Simulation summary

YLuO₃(11-20) slab in P6₃/mmc, 7.3 Å film by PET-MAD-S 1.6 (machine-learned potential) -> γ_surf 1.42 J/m²